compound; system; theory; remark; difference in average electron barrier height of the two interfaces (polarization up minus down) [eV]; energy difference between the two polarisation directions (upward minus downward) [J m⁻²]; VTE at which both polarities are equally favorable in energy (first-order estimate) [V]
a shorted capacitor of polar (Pca21) HfO2 (111) between Ru(0001) electrodes; 6 cation planes thick, hcp Ru strained to fit the film, abrupt single-domain model, polarization counted from cubic fluorite, with 1/2 N added for each outermost cation at its top interface; r2SCAN+rVV10; not checked against measurements; -0.06; -0.43; 0.64